Simulation summary

SrO:Mg (rock salt, 1 Mg_Sr in 16 f.u.), stress-free, space group R3m, pseudocubic axes a ≤ b ≤ c
functional: PBEsol on r²SCAN+rVV10 geometries
remark: this method missed its lab check
optical relative permittivity parallel to a: 3.86
electronic dielectric constant ε∞ along b: 3.86
c-axis electronic dielectric constant: 3.86

molybdenite (molybdenum(IV) sulfide) in P63/mmc, N(S), net spin 1 μB at charge 0 and 0 μB at charge -1
functional: DD-r²SCAN
remark: such values missed their lab check
luminescence band width at 0 K for capture of an electron by the defect with charge 0: 0.06 eV
photoluminescence linewidth at 0 K for recombination of a valence-band hole with the defect in charge state -1: 0.06 eV

unfunctionalized RuAl(110), ordered monolayer of the phosphonic acid C7H9O3P (R-PO(OH)2 → RPO3H* + ½ H2, R = benzyl), 3.99 molecules per nm², 2 per cell
functional: optB88-vdW on rev-vdW-DF2 geometries
remark: this kind of calculation missed its lab check; r2SCAN+rVV10's magnetism here may be an artefact; such changes were mostly too negative; noisy by about 0.05 eV
work function difference (coated minus uncoated): -1.38 eV

solid Fe3(CO)9Te2, molecular crystal, space group P-1, 2 formula units per primitive cell
functional: rev-vdW-DF2
shortest intermolecular d(Fe···O): 3.76 Å

amorphous In-Ga mixed oxide with a molar In-to-Ga ratio of 1:5, O atom (bonded to 3 Ga; 3.00 Å from the defect) at an O vacancy holding two H (charge +2; as one H on metal and a hydroxyl; the missing O was bonded to 3 Ga; nearest metals Ga at 1.8 Å, Ga at 2.1 Å, Ga at 2.1 Å, Ga at 3.1 Å and Ga at 3.6 Å)
functional: r²SCAN
remark: not checked against measurements; a learned potential made the glass; without the cell's charged background, about 0.2 eV higher per unit of positive charge; with the core hole its sign may differ
O 1s binding energy shift in the initial-state approximation, relative to the O mean in the pristine film: -0.09 eV
initial-state contribution to the O 1s binding energy shift, referenced to the same atom with no defect present: -0.08 eV

OH-terminated α-cristobalite SiO2(101) with 4.9 OH nm⁻² as single silanols, reaction O-AlCl2* + H2 → O-AlHCl* + HCl (co-reactant's ligand exchange; following O-H* + AlCl3 → O-AlCl2* + HCl; the grafted Al is bonded to one O and one OH of the surface), 1.63 nm² cell
functional: r²SCAN+rVV10
remark: not checked against measurements
E_ads before reaction (negative = bound): -0.09 eV
net energy change from isolated reactants to isolated products: 1.68 eV
pre-desorption reaction energy E_rxn (vs. separated reactants): 1.29 eV
gaseous product desorption energy: 0.39 eV

unfunctionalized MgO(100), ordered monolayer of the carboxylic acid C5H10O2 (R-COOH → RCOO* + H*, R = butyl, H* on a surface anion)
functional: BEEF-vdW on rev-vdW-DF2 geometries
remark: not checked against measurements; a small difference, which magnifies errors
grafting energy per additional molecule between grafting densities of 3.25 and 3.79 nm⁻² (negative = favourable): -1.2 eV
grafting energy per additional molecule between grafting densities of 3.79 and 4.55 nm⁻² (negative = favourable): -1.9 eV

carborundum (SiC) in P63mc, 6H polytype, in shear on (10-10) along [-12-10], other stresses relaxed
functional: r²SCAN
strain normal to the shear plane at 21% shear strain: 2.9 %
strain normal to the shear plane at 24.5% shear strain: 3.6 %
strain normal to the shear plane at 28% shear strain: 4.2 %
strain normal to the shear plane at 31.5% shear strain: 4.8 %
strain normal to the shear plane at 35% shear strain: 5.2 %

AlAs (space group F-43m) doped with 6.8×10²⁰ cm⁻³ Zn occupying 3.12% of the Al sublattice, periodic array of neutral dopants, at the undoped r2SCAN lattice, no spin-orbit coupling
functional: HSE06 on r²SCAN geometries
remark: not checked against measurements
VBM shift upon doping, with host-core alignment: 0.126 eV
fraction of spectral weight preserved at the valence band edge: 94 %
percentage contribution of zinc to the valence band maximum (VBM): 2.7 %
CBM energy of the doped crystal relative to the pristine CBM, after alignment at the host cores: 0.063 eV
unfolded weight at the conduction band edge Ec: 99 %
Zn share of the CB edge: 1.1 %

the aqueous cleavage of the Si-N bond of Si(NHSiH3)(NH2)2-NH2 (a cluster model of silicon nitride) by HF with H3PO4, 3 further explicit waters, etchant at 1 mol/L, its parts already together, associative path
functional: ωB97M-V/SMD//B3LYP-D4
remark: this method missed its lab check; the change with temperature is unreliable; ωB97M-V's Si-N barriers are far below those from measured etch rates
largest free energy barrier at 80 °C measured from the reactants or any preceding minimum: 76.9 kJ/mol
log10 k (Eyring, per bond, k in s⁻¹, 80 °C, 1 M preassociated etchant): 1.5
largest free energy barrier at 160 °C measured from the reactants or any preceding minimum: 76.2 kJ/mol
log10 k (Eyring, per bond, k in s⁻¹, 160 °C, 1 M preassociated etchant): 3.8

abstraction reaction Ta(CH3O)5 + O → Ta(CH3O)4(HCHO) + OH in the gas phase
functional: transition-state theory with Eckart tunneling on ωB97M-V//ωB97X-D3(BJ)
remark: not checked against measurements; overstated, as the saddle lies below the reactants
log₁₀[k∞(100 °C)/(cm³ molec⁻¹ s⁻¹)]: -9.3
log₁₀[k∞(200 °C)/(cm³ molec⁻¹ s⁻¹)]: -9.5
log₁₀[k∞(300 °C)/(cm³ molec⁻¹ s⁻¹)]: -9.9
log₁₀[k∞(400 °C)/(cm³ molec⁻¹ s⁻¹)]: -10.2

reaction iPr-amd* → CH3CH(CH3)NC(CH3)N* + CH3CHCH3* on Al/Cu-terminated θ-CuAl2(101), iPr-amd: N,N'-diisopropylacetamidinate
functional: harmonic transition-state theory on optB88-vdW//rev-vdW-DF2
remark: the same calculation in rev-vdW-DF2 missed its lab check on barriers
log₁₀ of the forward rate constant kf (s⁻¹) at 200 °C: -1.4
log₁₀ of the forward rate constant kf (s⁻¹) at 300 °C: 1.3
log₁₀ of the forward rate constant kf (s⁻¹) at 400 °C: 3.2
log10 of the reverse rate constant in s⁻¹ at 300 °C, per site at unit coverages: -4.7

antipolar orthorhombic (Pbca) ZrO2 with Se on 6.25% of the anion sites, stress-free, Zr32O60Se4 cell
functional: r²SCAN+rVV10
remark: not checked against measurements
shortest edge length of the pseudo-cubic unit cell: 5.113 Å
intermediate pseudocubic lattice parameter: 5.157 Å
length of the longest pseudocubic cell edge: 5.359 Å

amorphous In-Zn mixed oxide with a molar In-to-Zn ratio of 5:1, In atom (neighbours O at 2.08, 2.09, 2.12, 2.17 and 2.19 Å; nearest metal Zn at 3.26 Å; 2.47 Å from the defect) at an O vacancy (charge +2; the missing O was bonded to 3 In; nearest metals In at 2.5 Å, In at 2.6 Å, In at 2.6 Å, In at 3.4 Å and In at 3.4 Å)
functional: r²SCAN ΔSCF
remark: not checked against measurements; a learned potential made the glass; without the cell's charged background, about 0.2 eV higher per unit of positive charge
XPS chemical shift ΔEb of the In 3d level relative to its mean in the defect-free film: 0.26 eV

CoSi2 in Fm-3m, antisite disorder, long-range order parameter 0.50, where 1 is ordered and 0 random, begun with parallel moments
functional: LDA on PBEsol geometries
remark: the lattice partly rebuilt itself on relaxing; a cell changed shape, which a film might not allow; not fully relaxed
Fermi-level DOS per atom: 0.43 states/(eV atom)
ΔE per atom with respect to the ideal crystal: 0.315 eV/atom

the aqueous equilibrium [TaO(OH)4(H2O)]⁻ + C9H7NO ⇌ [TaO(C9H6NO)(OH)3]⁻ + 2 H2O, ligand, in any protonation state: 8-hydroxyquinolinate
functional: LC-ωPBE-D3(BJ)/SMD//B3LYP-D4 with no outer waters
remark: not checked against measurements, and ωB97M-V/SMD's mean absolute error on binding constants is 9.3 log units
decadic logarithm of Keq at 25 °C: 8.2

aqueous-phase rupture of the Ge–H bond of GeH3-H by the OH⁻ anion, with the N(CH3)4⁺ cation, 3 further explicit waters, etchant at 1 mol/L, its parts already together, associative path
functional: ωB97M-V/C-PCM//B3LYP-D4
remark: this method missed its lab check; a structure keeps a stray imaginary mode
G_rel of the 3rd TS (H transfer, T = 25 °C, zero at separated reactants): 100.1 kJ/mol

Ca5Sn4O13 in the Ruddlesden-Popper structure, stress-free, space group Cmc21
functional: GGA-PBEsol
remark: not checked against measurements
lowest zone-center optical phonon frequency of the 44-atom cell without LO-TO splitting: 63 cm-1
frequency of the hardest optical Γ mode in the 44-atom cell with no LO-TO correction: 686 cm-1

near-interfacial V_Ge center in a HfO2-on-Ge(001) stack, 7.5 Å into the Ge from interface 1, the upper (001) face of Ge against HfO2, at a site bonded to 4 Ge
functional: HSE
remark: one site in one model; not converged with the cell's size; this method missed its lab check
-1/-2 trap level above the germanium valence band edge: 0.23 eV
(-1/-2) charge transition level below the CBM of Ge: 0.44 eV
ε(-1/-2) − E_VBM, a-HfO2: 2.02 eV
trap level (-1/-2) below EC of a-HfO2: 3.53 eV

wurtzite GaN in P63mc, Au on Ga's site, charge 0, spin 1, about Cs symmetry, nucleus: Ga with 4 N at 1.93 to 1.96 Å, 3.12 Å from the atom with the most spin, mean of 2 alike
functional: HSE
remark: the ground state is unsure; rough, as it's sensitive to the k-mesh; the isotropic part lacks core polarization
⁶⁹Ga principal hyperfine coupling constant (smallest in magnitude): -5.87 MHz
intermediate-magnitude principal value of the ⁶⁹Ga hyperfine tensor: -9.18 MHz
⁶⁹Ga A-tensor eigenvalue of largest magnitude: -9.71 MHz

NbSi2 in P6222, free-standing 1.18 nm diameter [2-1-10] nanowire, 36 atoms per repeat, as Nb12Si24, 300 K, current along the wire
functional: RPBE on rescaled r²SCAN geometries
remark: not checked against measurements; partly reconstructed from the ideal cut; functionals differ widely on its moments; its moments gain little, and may vanish with more k-points
ballistic conductance Gb: 2.21 G₀
G_ballistic/A: 0.154 ×10¹⁵ S/m²
ratio of ballistic conductance per cross-sectional area to that of the bulk: 0.435
conductivity ratio σ/σ_bulk assuming equal, constant relaxation times: 0.183
majority-spin ballistic conductance fraction G_maj/(G_maj + G_min): 57 %

Ni2Al3 in P-3m1, vacancy-mediated Mg diffusion, on Al's site, paired with a vacancy of Al, rich limits set by the pure elements or spontaneous vacancies, ignoring other compounds
functional: RPBE on r²SCAN geometries
remark: the same calculation in r2SCAN missed its lab check; an upper bound; diffusion in real samples may be far faster
Q with thermal equilibrium vacancies (Ni-rich limit): 2.43 eV
Q with thermal equilibrium vacancies (Al-rich limit): 3.42 eV

zinc-blende GaAs in F-43m, interstitial W, net spin 3 μB at charge +3 and 2 μB at charge +2
functional: HSE
remark: such values missed their lab check
Franck–Condon shift dFC in charge state +3, from the geometry of charge state +2: 0.16 eV
Huang–Rhys factor S for relaxation in charge state +3 from the geometry of charge state +2: 11
effective phonon energy at charge +3, +3/+2 configuration coordinate: 14 meV
Franck–Condon shift dFC in charge state +2, from the geometry of charge state +3: 0.16 eV
Huang–Rhys factor S for relaxation in charge state +2 from the geometry of charge state +3: 9.7
effective phonon energy at charge +2, +3/+2 configuration coordinate: 16 meV

aqueous conversion of [WO(C6H6O7)(OH)(H2O)] (distorted octahedral, doublet, ligand bound by 1 alcohol OH and 2 carboxyl O, protonated at carboxyl O and coordinated alcohol O) to [W(C6H6O7)(OH)3(H2O)] (octahedral, doublet, ligand bound by 1 alcohol O and 1 carboxyl O, protonated at carboxyl O ×2), balanced by liquid water; ligand, in any protonation state: citrate
functional: LC-ωPBE-D3(BJ)/SMD//B3LYP-D4 with no outer waters
remark: not checked against measurements
standard Gibbs free energy change at 25 °C: 14.3 kJ/mol